First-principles data

With r2SCAN meta-GGA, we obtain for rhombohedral Sc4Co2Ag (No. 166) a per-atom electron population of the occupied Sc(3d) states of 1.9, a band center ε_3d − E_F of occupied Sc states of -1.51 eV, a per-atom electron population of the occupied Co(3d) states of 8.0, a band center ε_3d − E_F of occupied Co states of -1.71 eV, a per-atom electron population of the occupied Ag(4d) states of 9.7 and a band center ε_4d − E_F of occupied Ag states of -5.70 eV.
With HSE06 hybrid DFT, we obtain for monoclinic K3YAc2S6 (No. 12) a calculated band gap E_g of 3.6 eV.